DFT results

The (010) facet of GaP$_3$O$_9$ (P2$_1$/c, monoclinic) (O termination above PO, from the bulk band edges) was studied in r²SCAN, where its conduction band minimum below the vacuum level equals 3.6 eV.
The (100) facet of monoclinic MnSb$_2$S$_4$ (Sb termination above 2 S, from the bulk band edges) was studied in r²SCAN+rVV10, where its conduction band minimum below the vacuum level equals 3.1 eV.
Within HSE06, the (001) facet of Al$_2$CS (I$\bar{4}$2d, tetragonal) (half a layer of Al termination above CS, from the bulk band edges) is found to have a conduction band minimum below the vacuum level of 3.3 eV.
Within HSE06, the (100) surface of AgInW2O8 (P2/c) (ending in half a plane of Ag over O, from the bulk band edges) is found to have a conduction band minimum below the vacuum level of 2.0 eV.